Computed values

## hcp Cu in P63/mmc
hybrid DFT (HSE06) results
near-Fermi-level density of states (DOS, window half-width ≈ 0.2 eV): 0.247 states/eV per atom
average Fermi velocity: 13.01 10⁵ m/s